{"compound": "Lu2S3", "space_group": "Pnma, No. 62", "method": "PET-OMat-S+D3(BJ) (machine-learned potential)", "lowest optical phonon frequency at Γ (imaginary shown as negative) [cm⁻¹]": 48.84}
{"compound": "Ti4MoWAl6", "space_group": "C2/m", "system": "-0.8% uniaxial strain along [010]", "method": "EAM (force field)", "lowest optical phonon frequency at Γ (imaginary shown as negative) [cm⁻¹]": 28.47}
{"compound": "LiCaSeCl", "space_group": "R3m", "method": "PET-OMAD-S (machine-learned potential)", "lowest optical phonon frequency at Γ (imaginary shown as negative) [cm⁻¹]": -48.17}
{"compound": "Rb2Sc2F4Br3Cl", "space_group": "I4mm, No. 107", "system": "-4.5% (001) biaxial strain, out-of-plane dimension fixed", "method": "PBEsol", "lowest optical phonon frequency at Γ (imaginary shown as negative) [cm⁻¹]": -126.6, "average ε∞": 3.117, "n∞ (orientational average)": 1.766, "linear birefringence (e-ray index minus o-ray index)": 0.186}